Formula & Case & Theory & Remark & Result \\
\hline
low-density amorphous SiO2 network & one Kr atom, one amorphous cell, at its Si9O9 ring bottleneck, nearest atom 2.76 Å from the center in the gas-free matrix, minimum penetrant–matrix distance Kr–O 2.98 Å & r2SCAN+rVV10 & not checked against measurements; the glass is a bond-switching model & permeation barrier (highest point on the lowest-barrier path through the glass, relative to the free gas) 0.07 eV; diffusion barrier (highest point on the lowest-barrier path through the glass, relative to the lowest-energy site) 0.33 eV; change in the permeation barrier due to zero-point motion 0.01 eV \\
glassy Si4O5N2 & one Ne atom, single-cell bottleneck in a ring containing 6 silicon, 3 nitrogen and 3 oxygen atoms, center-to-nearest-atom distance 2.05 Å in the pristine glass, closest approach 2.38 Å between Ne and O & r2SCAN on r2SCAN+rVV10 geometries & not checked against measurements; a learned potential made the glass; the top is approximate, as no saddle converged & permeation barrier (highest point on the lowest-barrier path through the glass, relative to the free gas) 0.61 eV; diffusion barrier (highest point on the lowest-barrier path through the glass, relative to the lowest-energy site) 0.68 eV \\
porous organosilicate glass (SiCOH) with two methyl groups to three Si (modelled as Si27C18O45H54) & one CH4 molecule, at one cell's bottleneck, centred 3.16 Å from the nearest atom of the undisturbed glass, closest contact H to H 2.90 Å & r2SCAN+rVV10 & not checked against measurements; the glass is a bond-switching model & permeation barrier (highest point on the lowest-barrier path through the glass, relative to the free gas) -0.14 eV; diffusion barrier (highest point on the lowest-barrier path through the glass, relative to the lowest-energy site) 0.08 eV; change in the permeation barrier due to zero-point motion 0.03 eV \\
fluorine-doped silicate glass (SiOF) with 7 at% F (Si36F8O68 supercell) & one Kr atom & PBE0-D3(BJ) on r2SCAN+rVV10 geometries & not checked against measurements; the glass is a bond-switching model & gas permeation barrier, taken as the maximum insertion energy along the easiest path through the glass with respect to the free gas (median of 5 supercells) 1.02 eV; diffusion energy barrier ΔE_diff (top of the easiest pathway through the glass, with the lowest-energy site as zero), median value for 5 cells 1.26 eV \\